Relaxed structures from a DFT study of interstitial Mo in MgZn7Se8 (F-43m)

They can include metastable forms and reference structures, such as a clean host or a free molecule. Learned potentials proposed many of the starting structures, and made any amorphous part.

A periodic cell (Mg4MoSe32Zn28, charge +6), relaxed in DD-RSH-CAM:
65
Lattice="0 11.4043 0 -11.4043 0 0 0 0 11.4043" pbc="T T T"
Se -9.91 1.4 1.39
Se -7.175 4.311 1.387
Se -4.301 7.195 1.39
Se -1.391 9.931 1.387
Se -4.195 1.506 1.504
Se -1.52 4.181 1.518
Se -9.962 7.144 1.452
Se -7.142 9.964 1.453
Mo -2.853 2.848 2.849
Zn -8.55 5.718 2.84
Zn -11.388 8.556 2.839
Zn -5.726 8.55 2.847
Zn -8.556 11.38 2.847
Zn -11.008 2.827 2.872
Zn -6.108 2.843 2.855
Zn -2.875 6.097 2.872
Zn -2.858 10.997 2.856
Se -1.507 1.507 4.192
Se -4.195 4.195 4.192
Se -7.143 7.14 4.24
Se -9.966 9.963 4.24
Se -7.199 1.388 4.311
Se -9.911 4.309 4.299
Se -1.394 7.196 4.299
Se -4.315 9.907 4.312
Zn -8.556 2.852 5.724
Mg -11.355 5.752 5.732
Zn -8.555 8.552 5.71
Zn -2.85 8.55 5.724
Mg -5.748 11.359 5.745
Zn -6.029 6.03 6.027
Zn -11.077 11.078 6.026
Zn -2.859 2.843 6.104
Se -9.965 1.458 7.141
Se -7.143 4.247 7.14
Se -4.244 7.141 7.141
Se -1.456 9.964 7.139
Se -4.314 1.388 7.196
Se -1.391 4.311 7.172
Se -9.937 7.17 7.167
Se -7.172 9.935 7.168
Zn -11.387 2.86 8.547
Zn -2.843 5.719 8.547
Zn -11.393 8.554 8.55
Zn -5.727 2.852 8.553
Zn -8.553 5.713 8.55
Zn -5.715 8.552 8.552
Zn -8.555 11.392 8.552
Zn -2.85 11.379 8.553
Se -1.393 1.401 9.908
Se -4.301 4.309 9.908
Se -7.17 7.17 9.934
Se -9.937 9.937 9.934
Se -7.144 1.458 9.963
Se -9.962 4.248 9.959
Se -1.454 7.145 9.959
Se -4.244 9.963 9.963
Zn -2.874 2.828 11.007
Zn -11.065 6.042 11.061
Zn -6.029 11.078 11.074
Zn -8.55 2.86 11.384
Mg -5.734 5.752 11.351
Zn -8.553 8.553 11.391
Zn -2.843 8.556 11.384
Mg -11.354 11.372 11.351

A periodic cell (Mg4MoSe32Zn28, charge +1, net moment 1 μB), relaxed in r2SCAN with forces of up to 0.11 eV/Å left:
65
Lattice="0 11.4043 0 -11.4043 0 0 0 0 11.4043" pbc="T T T"
Mg -0.029 0.002 0.003
Zn -8.574 2.857 0.033
Zn -11.378 5.682 0.035
Mg -5.692 5.764 0.025
Se -4.302 1.491 1.424
Se -7.155 4.268 1.447
Se -1.452 4.307 1.437
Se -9.99 7.155 1.434
Se -1.508 9.904 1.433
Se -9.961 1.445 1.466
Se -4.23 7.297 1.466
Se -7.14 9.954 1.461
Mo -4.271 10.002 1.456
Zn -0.01 2.872 2.828
Zn -8.61 5.667 2.825
Zn -8.557 0.028 2.887
Zn -5.745 2.883 2.883
Zn -2.859 5.757 2.866
Zn -0.026 8.553 2.876
Zn -2.798 0.143 2.958
Zn -5.904 8.465 3.021
Se -9.97 4.231 4.247
Se -4.283 9.898 4.239
Se -7.169 1.478 4.262
Se -1.395 1.469 4.326
Se -4.281 4.303 4.267
Se -1.464 7.17 4.26
Se -9.985 9.98 4.276
Se -7.227 7.036 4.355
Mg -5.714 0.009 5.695
Zn -8.575 2.857 5.723
Zn -2.893 2.867 5.722
Zn -5.696 5.673 5.744
Mg -0.006 5.696 5.707
Zn -2.84 8.544 5.72
Zn -8.588 8.568 5.741
Zn -11.396 11.382 5.732
Se -9.992 1.43 7.139
Se -7.142 4.271 7.148
Se -4.295 7.151 7.135
Se -1.442 9.986 7.142
Se -4.258 1.449 7.177
Se -1.469 4.236 7.152
Se -9.95 7.146 7.169
Se -7.155 9.951 7.164
Zn -2.891 5.674 8.513
Zn -11.376 8.572 8.526
Zn -8.584 11.381 8.541
Zn -2.838 0.025 8.577
Zn -5.694 2.875 8.565
Zn -0.005 2.867 8.562
Zn -8.566 5.698 8.576
Zn -5.729 8.553 8.579
Se -7.178 1.459 9.942
Se -1.346 7.034 9.883
Se -1.46 1.478 9.958
Se -9.978 4.271 9.994
Se -4.26 4.273 9.971
Se -7.168 7.16 9.953
Se -9.96 9.951 9.961
Se -4.253 9.961 10.016
Zn -2.681 8.45 11.212
Zn -5.81 0.111 11.346
Zn -2.838 2.881 11.387
Zn -8.558 8.54 11.384
